| Compound | Symmetry | Functional | Remark | Energy of mixing from FeNi5P and FeNi5As in the P4/mmm structure [meV/atom] |
|---|---|---|---|---|
| Fe2Ni10AsP | I4/mmm | WC | doubtful: it includes the strain energy of another functional's geometry | 8.622 |